* WMo (Cmme), +1.6% biaxial strain parallel to (001): EAM (force field) (remark: without LO-TO splitting) highest-frequency Γ mode without LO–TO splitting 270 1/cm
* Ta3NbC4 (Pm-3m): PBEsol (remark: without LO-TO splitting) highest-frequency Γ mode without LO–TO splitting 617 1/cm
* disilicon dinitride oxide (Cmc21), -4.5% (001) biaxial strain, out-of-plane dimension fixed: PBEsol (remark: without LO-TO splitting) highest-frequency Γ mode without LO–TO splitting 1072 1/cm
* CdZnSeTe (P3m1), +1% biaxial strain parallel to (0001): PBE (remark: without LO-TO splitting) highest-frequency Γ mode without LO–TO splitting 188 1/cm
* zinc blende germanium carbide (F-43m), ε_[111] = +2.4%, uniaxial: GFN1-xTB (tight binding) (remark: without LO-TO splitting) highest-frequency Γ mode without LO–TO splitting 596 1/cm
* TiSiC2 (P63mc), +3% biaxial strain parallel to (0001): PBEsol (remark: without LO-TO splitting) highest-frequency Γ mode without LO–TO splitting 777 1/cm
* CaHfMoO6 (P312): PBEsol (remark: without LO-TO splitting) highest-frequency Γ mode without LO–TO splitting 744 1/cm
* CaInAs (P63/mmc): LDA (remark: without LO-TO splitting) highest-frequency Γ mode without LO–TO splitting 229 1/cm